First-principles data

orthorhombic intermetallic CeRuRh (space group Imma, orthorhombic) by isotropic Eliashberg theory in PBEsol => superconducting transition temperature from isotropic Eliashberg theory 1.1 K
orthorhombic intermetallic MgAl$_2$ (space group Immm, orthorhombic) by isotropic Eliashberg theory in PBEsol => superconducting transition temperature from isotropic Eliashberg theory 1.3 K
CsCl-type ScAl by isotropic Eliashberg theory in PBEsol => superconducting transition temperature from isotropic Eliashberg theory 0.0 K
cubic ordered LiMg$_{0.5}$Zn$_{0.5}$ (space group F$\bar{4}$3m, cubic) by isotropic Eliashberg theory in PBEsol => superconducting transition temperature from isotropic Eliashberg theory 0.4 K
tetragonal lanthanum nickel silicide LaNiSi (space group I4$_1$md, tetragonal) by isotropic Eliashberg theory in PBEsol => superconducting transition temperature from isotropic Eliashberg theory 3.3 K; vs expt.: superconducting temperature = 1.23 K
trigonal silver mercury gallium oxide Ag$_3$Hg$_2$GaO$_2$ (space group P$\bar{3}$m1, trigonal) by isotropic Eliashberg theory in PBEsol => superconducting transition temperature from isotropic Eliashberg theory 0.0 K
La4Lu (space group Immm) by isotropic Eliashberg theory in PBEsol => superconducting transition temperature from isotropic Eliashberg theory 8.3 K
La5AcIn2 (space group P4/mmm) by isotropic Eliashberg theory in PBEsol => superconducting transition temperature from isotropic Eliashberg theory 9.5 K
NiAs-type TiAs by isotropic Eliashberg theory in PBEsol => superconducting transition temperature from isotropic Eliashberg theory 0.0 K
cubic intermetallic Sc$_2$TcBe (space group Fm$\bar{3}$m, cubic) by isotropic Eliashberg theory in PBEsol => superconducting transition temperature from isotropic Eliashberg theory 2.7 K
Zr4N3S (space group P63/mmc) by isotropic Eliashberg theory in r²SCAN => superconducting transition temperature from isotropic Eliashberg theory 4.1 K
rhombohedral Sr$_5$Ga$_5$Si$_3$H$_2$ (space group R3m, rhombohedral) by isotropic Eliashberg theory in r²SCAN => superconducting transition temperature from isotropic Eliashberg theory 3.2 K
B2 SrCd by isotropic Eliashberg theory in PBEsol => superconducting transition temperature from isotropic Eliashberg theory 0.0 K
inverse perovskite Sc$_3$AlN by isotropic Eliashberg theory in r²SCAN => superconducting transition temperature from isotropic Eliashberg theory 0.0 K
CaB2 (space group P6/mmm) by isotropic Eliashberg theory in PBEsol => superconducting transition temperature from isotropic Eliashberg theory 17.0 K
Zr2PH2 (space group P-3m1) by isotropic Eliashberg theory in PBEsol => superconducting transition temperature from isotropic Eliashberg theory 0.2 K
rhombohedral lead arsenide PbAs$_3$ (space group R$\bar{3}$m, rhombohedral) by isotropic Eliashberg theory in PBEsol => superconducting transition temperature from isotropic Eliashberg theory 0.2 K
cubic intermetallic LiPdAl$_2$ (space group Fm$\bar{3}$m, cubic) by isotropic Eliashberg theory in PBEsol => superconducting transition temperature from isotropic Eliashberg theory 0.0 K
hexagonal intermetallic ReTc$_3$ (space group P$\bar{6}$m2, hexagonal) by isotropic Eliashberg theory in PBEsol => superconducting transition temperature from isotropic Eliashberg theory 4.7 K
ErNb4C5 (space group I4/m) by isotropic Eliashberg theory in r²SCAN => superconducting transition temperature from isotropic Eliashberg theory 12.4 K
cubic intermetallic Nb$_2$ReTc (space group Fm$\bar{3}$m, cubic) by isotropic Eliashberg theory in PBEsol => superconducting transition temperature from isotropic Eliashberg theory 0.0 K
trigonal Ti$_6$CO$_2$ (space group P$\bar{3}$1m, trigonal) by isotropic Eliashberg theory in PBEsol => superconducting transition temperature from isotropic Eliashberg theory 10.3 K
Li3Ga2 (space group R-3m) by isotropic Eliashberg theory in PBEsol => superconducting transition temperature from isotropic Eliashberg theory 0.0 K
Pt7Al (space group Fm-3m) by isotropic Eliashberg theory in PBEsol => superconducting transition temperature from isotropic Eliashberg theory 0.5 K